Computed values

[PBEsol+DMFT] TaCr5 (Cmmm): largest long-lived d-shell local moment in the paramagnetic state = 0.165 μ_B, maximum equal-time d-shell moment = 1.964 μ_B, QP mass enhancement = 1.231
[PBEsol+DMFT] MgVO3 (Cmcm), arsenic substituting for vanadium (As_{V}), 1 out of 6: largest long-lived d-shell local moment in the paramagnetic state = 1.013 μ_B, maximum equal-time d-shell moment = 1.589 μ_B
[PBEsol+DMFT] half-Heusler TiPtGe, molybdenum substituting for titanium (Mo_{Ti}), 1 out of 8: largest long-lived d-shell local moment in the paramagnetic state = 1.105 μ_B, maximum equal-time d-shell moment = 2.043 μ_B
[PBEsol+DMFT] NbSnS2Se2 (P-3m1), neutral selenium vacancy defect (Vac_{Se}), 24 atoms per supercell: largest long-lived d-shell local moment in the paramagnetic state = 0.110 μ_B, maximum equal-time d-shell moment = 1.680 μ_B
[PBEsol+DMFT] Hf3V2Se10 (P-1): largest long-lived d-shell local moment in the paramagnetic state = 1.266 μ_B, maximum equal-time d-shell moment = 2.079 μ_B
[PBEsol+DMFT] InNiGe (F-43m), neutral indium vacancy defect (Vac_{In}), 24 atoms per supercell: largest long-lived d-shell local moment in the paramagnetic state = 0.045 μ_B, maximum equal-time d-shell moment = 0.973 μ_B
[PBEsol+DMFT] C15 TiCo2, arsenic substituting for titanium (As_{Ti}), 1 out of 8: largest long-lived d-shell local moment in the paramagnetic state = 0.328 μ_B, maximum equal-time d-shell moment = 1.634 μ_B
[PBEsol+DMFT] CaMg6VO8 (P4/mmm), neutral oxygen vacancy defect (Va_{O}) (next to 1 Ca and 5 Mg), 32 atoms per supercell: largest long-lived d-shell local moment in the paramagnetic state = 2.919 μ_B, maximum equal-time d-shell moment = 2.992 μ_B